DFT results

[r²SCAN] tetragonal CoTa2 (No. 140): E_form = -0.18 eV atom⁻¹
[r²SCAN] Hf3ZrN2 (Pm): E_form = -1.36 eV atom⁻¹
[r²SCAN] tetragonal As2Ni4Pr (No. 136): theoretical density = 8.55 g/cm3, formation energy ΔEcp relative to the most competing phases = 56 meV atom⁻¹, electronic density of states at the Fermi level N(EF) = 0.78 per eV per atom
[HSE06] 9R-barium metasilicate: theoretical minimum vertical gap between the valence and conduction bands = 5.59 eV